First-principles data

potassium nickel vanadium fluoride K2NiVF8 [#13] by PBE+U → magnetic moment 0.25 μB per atom
indium cerium arsenide In2CeAs2 [#164] by DFT (PBE) → magnetic moment 0.24 μB per atom
Cr5FeSe3Te3 [#156], -1% (0001) biaxial strain by DFT (PBE) → magnetic moment 1.53 μB per atom
ordered Hf0.5Ti0.5N [#187], -2% (10-10) biaxial strain by DFT (PBEsol) → magnetic moment 0.14 μB per atom
BaNi2V2O8 [R-3] by PW91 → magnetic moment 0.00 μB per atom
FeNiGe2O6 [#148] by DFT (PBE) (remark: not the ground state; doubtful) → magnetic moment 0.60 μB per atom
L12 Fe3Ni [Pm-3m] by DFT (PBEsol) → magnetic moment 1.55 μB per atom
MnNiAl intermetallic [#194], +2% [1-100] uniaxial strain by DFT (PBE) → magnetic moment 1.08 μB per atom
Fe7Co [Im-3m], -3% uniaxial strain along [110] by DFT (PBE) → magnetic moment 2.28 μB per atom
Fe3Al3S4O4 [#160] by DFT (PBEsol) → magnetic moment 0.73 μB per atom
hafnium vanadium sulfide HfVS4 [#12], AFM, alternating (010) planes by PBE+D3(BJ) → magnetic moment 0.00 μB per atom
AsMn2SbO6 [#160] by DFT (LDA) → magnetic moment 0.80 μB per atom
EuCo2Al9 intermetallic [#191], P = 10 GPa by DFT (PBEsol) → magnetic moment 0.58 μB per atom
lithium erbium selenide LiErSe2 [#166], -1.2% (0001) biaxial strain by PBE+U → magnetic moment 0.75 μB per atom
MnFeSSe, sheet, +2.4% uniaxial strain in its plane, at right angles to a shortest lattice vector by DFT (PBEsol) (remark: doubtful) → magnetic moment 0.29 μB per atom
MnFe2Ni9 intermetallic [#65], +0.8% (001) biaxial strain by DFT (PBEsol) → magnetic moment 1.21 μB per atom
NbMn2 Laves phase, -1.5% [11-20] uniaxial strain by DFT (PBE) → magnetic moment 0.22 μB per atom
cerium silver copper germanide CeAgCuGe2 [#119], -0.5% (001) biaxial strain by DFT (PBEsol) → magnetic moment 0.15 μB per atom
Na5NiSO2 [#123], +1% (100) biaxial strain by DFT (PBE) → magnetic moment 0.11 μB per atom
Fe2Co2Pt [R3m] by AM05 → magnetic moment 1.83 μB per atom
lithium chromium nickel oxide Li3Cr2NiO6 [#12] by PBE+U → magnetic moment 0.58 μB per atom
EuGeN2 [#156] by DFT (r2SCAN) → magnetic moment 1.68 μB per atom
cobalt nickel oxide CoNiO2 [#12] by DFT (PBEsol) → magnetic moment 0.00 μB per atom
vanadium chromium oxide V3CrO8 [#71] by DFT (r2SCAN) → magnetic moment 0.42 μB per atom
FeMn2CSn [#123], -1.5% [100] uniaxial strain by DFT (PBEsol) → magnetic moment 0.67 μB per atom
barium hafnium ruthenium oxide Ba2HfRuO6 [#123], biaxially strained by +1.6% in the (001) plane, cell otherwise fixed by DFT (r2SCAN) (remark: not the ground state) → magnetic moment 0.22 μB per atom
manganese aluminum boride MAB phase by DFT (LDA) → magnetic moment 0.12 μB per atom
Pd3Ni5 intermetallic [#6], +2.4% (001) biaxial strain by DFT (LDA) → magnetic moment 0.53 μB per atom
L10 NiFe by DFT (PBE) → magnetic moment 1.63 μB per atom [observed: Fe0.5Ni0.5 (alloy, Fm-3m): saturation moment per atom = 1.56 μB (single crystal, 300 K, disordered, volume magnetization)]
chromium vanadate [#65] by DFT (PBEsol) → magnetic moment 0.50 μB per atom
CsMnF3 [Pm-3m], on the lattice of CsTiF3 by DFT (PBEsol) → magnetic moment 1.00 μB per atom
thallium manganese oxide Tl2Mn3O7 [#2] by PBE+U → magnetic moment 0.75 μB per atom